First-principles data

## NaLi3ScNbN4 (Pm, #6)
PBEsol results
ρ_calc: 3.555 g/cm3
average nearest-neighbour interatomic distance: 2.053 Å
unit-cell parameter a: 5.502 Å
unit cell dimension b: 3.177 Å
c-axis length: 6.353 Å
angle β between the conventional lattice vectors a and c: 90.11 deg

## TiSi3C4 (P3m1), In substituting for Si (site 1 of 3), 1 in 12
PET-OMAD-S (machine-learned potential) results
substitution energy E_sub: 4.0 eV

## Ni3S2 (R32), (0001) surface, 11.7 Å film
r²SCAN+rVV10 results
remark: doubtful: it includes the strain energy of another functional's geometry
γ_surf: 1.7 J/m²

## ZnSnS2 (R3m, #160), sheet, 4 layers thick
rev-vdW-DF2 results
remark: doubtful
ionization potential: 5.5 eV